DFT results

fluorinated ZnO(10-10) in the wurtzite structure, 11.9×10¹⁴ F/cm², ligand transfer F* + AlH(CH3)2 → H* + AlF(CH3)2, which hands H to a top Zn atom (originally bonded to 4 F and 1 O), surface unit cell of 1.34 nm² by r2SCAN+rVV10 (remark: the surface is metastable, as it has a lower form) → net Bader charge on the reacting Zn atom at the saddle point 1.11 e, net Bader charge on the reacting F atom at the saddle point -0.78 e, net Bader charge on the reacting Al atom at the saddle point 2.40 e, net Bader charge on the reacting H atom at the saddle point -0.37 e
bare amorphous InGaZnO4, reaction NH3 → NH2* + H* (dissociative adsorption), 1.16 nm² cell by r2SCAN+rVV10 (remark: one patch of a glass that a learned potential made; charges from the smooth valence density) → QTAIM charge on the reacting Zn atom at the transition state 1.24 e, QTAIM charge on the reacting O atom at the transition state -1.26 e, QTAIM charge on the reacting N atom at the transition state -1.38 e, QTAIM charge on the reacting H atom at the transition state 0.65 e